{"compound": "Bi2Ti4O11", "space_group": "C2/m", "method": "r2SCAN meta-GGA", "electron effective mass along the b axis [m_e]": 0.73, "electron effective mass at 10° from the c axis [m_e]": 2.2, "mn* at 10° to the bc-plane normal [m_e]": 7.8}
{"compound": "orthorhombic KY(SeO₃)₂", "space_group": "Pnma", "method": "r2SCAN meta-GGA", "Vzz at the K nucleus [×10²¹ V/m²]": 1.66, "η of the EFG at K": 0.01, "K NQCC (absolute value) [MHz]": 2.42, "maximum potassium nuclear quadrupole resonance (NQR) frequency [MHz]": 1.21, "Vzz at the Y nucleus [×10²¹ V/m²]": -2.11, "η of the EFG at Y": 0.56}
{"compound": "trigonal PbAlOsO₆", "space_group": "P312", "method": "r2SCAN meta-GGA", "electron effective mass [m_e]": 0.87}
{"compound": "triclinic Pd₄Au₅In", "space_group": "P-1", "method": "r2SCAN meta-GGA", "formation energy [eV atom⁻¹]": -0.2}
{"compound": "hexagonal RuBe₂", "space_group": "P6₃/mmc", "method": "r2SCAN meta-GGA", "μ0M [T]": 0.13, "Fermi-level spin polarization [%]": 18}
{"compound": "tetragonal HfNbSi₂P₂", "space_group": "P4mm", "method": "r2SCAN meta-GGA", "nearest-neighbour Si–Si distance [Å]": 2.45, "shortest Nb–P distance [Å]": 2.63, "shortest Hf–P distance [Å]": 2.64}
{"compound": "monoclinic Nb₂PtSe₂S₄", "space_group": "C2/m", "method": "r2SCAN+rVV10", "volume-normalized absorption cross section of a small nanosphere in water (400–700 nm) [μm²/μm³]": 7.7, "volume-normalized absorption cross section of a small nanosphere in water (700–1350 nm) [μm²/μm³]": 5.4}
{"compound": "tetragonal MnFeCo₂", "space_group": "P4/mmm", "method": "r2SCAN meta-GGA", "remark": "metallic, and in good metals electrons carry most of the heat", "κe at 300 K (Wiedemann–Franz, PBEsol) [W m-1 K-1]": 99, "bulk/shear modulus ratio": 1.60, "P-wave velocity VP [km/s]": 6.51, "vt [km/s]": 3.80, "Debye-averaged speed of sound [km/s]": 4.21, "Debye temperature [K]": 555, "minimum lattice thermal conductivity [W m-1 K-1]": 1.5}
{"compound": "monoclinic In₂TiTa₂Se₆", "space_group": "C2/m", "method": "r2SCAN+rVV10", "electronic density of states N(EF) with SO coupling [per eV per atom]": 0.32}
{"compound": "monoclinic Na₂U₂SnSe₆", "space_group": "C2/m", "method": "r2SCAN+rVV10", "calculated energy band gap [eV]": 0.0}
{"compound": "monoclinic AuAsO₂", "space_group": "C2", "method": "r2SCAN+rVV10", "bulk/shear modulus ratio": 2.23, "P-wave velocity VP [km/s]": 3.06, "vt [km/s]": 1.62, "Debye-averaged speed of sound [km/s]": 1.81, "Debye temperature [K]": 209, "minimum lattice thermal conductivity [W m-1 K-1]": 0.53}
{"compound": "orthorhombic CrMnFe₂", "space_group": "Immm", "method": "r2SCAN meta-GGA", "L*": 81, "a*": -1, "b*": 5, "chroma in the CIE L*a*b* colour space": 5}
{"compound": "orthorhombic EuLu₂O₄", "space_group": "Pnma", "method": "r2SCAN meta-GGA", "electron occupation of the 4f subshell per lutetium atom": 14, "lutetium 4f band centre (filled states only, valence band top at zero) [eV]": -5.10, "electron occupation of the 2p subshell per oxygen atom": 4.9, "oxygen 2p band centre (filled states only, valence band top at zero) [eV]": -5.43}
{"compound": "tetragonal La₃Ta₂N₅Se₂", "space_group": "I4/mmm", "method": "r2SCAN+SOC", "VB spin splitting [meV]": 0.00, "VB spin-splitting coefficient α [eV Å]": 0.00, "CB spin splitting [meV]": 0.00, "conduction band spin splitting parameter αc [eV Å]": 0.00}
{"compound": "monoclinic FeAl₄", "space_group": "C2/c", "method": "r2SCAN meta-GGA", "mass density [g/cm³]": 3.20}
{"compound": "CdH10C8O12", "space_group": "P-1", "method": "r2SCAN+rVV10", "shear modulus [GPa]": 15.2, "elastic modulus (E) [GPa]": 39.3, "Poisson's ratio": 0.29, "mass density [g/cm³]": 2.33, "bulk modulus −V(∂P/∂V) [GPa]": 22.3, "AU": 5.3}
{"compound": "BaCoAm2S5", "space_group": "I4/mcm", "method": "HSE06 hybrid DFT", "calculated smallest valence-to-conduction band separation at the same k-point [eV]": 1.15}
{"compound": "Sc6Sn2O", "space_group": "Fm-3m", "method": "r2SCAN meta-GGA", "Vzz at the Sc nucleus [×10²¹ V/m²]": -3.54, "η of the EFG at Sc": 0.00, "Sc NQCC (absolute value) [MHz]": 18.8, "maximum scandium nuclear quadrupole resonance (NQR) frequency [MHz]": 4.03, "Vzz at the Sn nucleus [×10²¹ V/m²]": 0.00, "Vzz at the O nucleus [×10²¹ V/m²]": 0.00}
{"compound": "orthorhombic Cr₂O₂ClF", "space_group": "Pmm2", "method": "r2SCAN+U+rVV10", "cell volume per atom [Å³ per atom]": 13}
{"compound": "La3Al2CrO9", "space_group": "P-3m1", "method": "r2SCAN+U", "∂Eg/∂p [meV/GPa]": -9.9, "calculated slope of Eg versus the natural logarithm of volume [eV]": 2.07, "calculated dE_g^dir/d ln V [eV]": 1.80, "log-log slope of magnetic moment versus volume": 0.13, "bulk modulus −V(∂P/∂V) [GPa]": 209}
{"compound": "monoclinic KLiVCl₆", "space_group": "C2", "method": "r2SCAN+U+rVV10", "μ0M [T]": 0.051}
{"compound": "trigonal HfZrCS", "space_group": "P-3m1", "method": "r2SCAN meta-GGA", "DOS at EF [per eV per atom]": 0.16}
{"compound": "monoclinic SrAu₂Ga₅", "space_group": "C2/m", "method": "r2SCAN meta-GGA", "shortest Au–Ga distance [Å]": 2.57, "shortest Sr–Au distance [Å]": 3.29}
{"compound": "ThNiAs", "space_group": "I41md", "method": "r2SCAN meta-GGA", "calculated energy band gap [eV]": 0.0}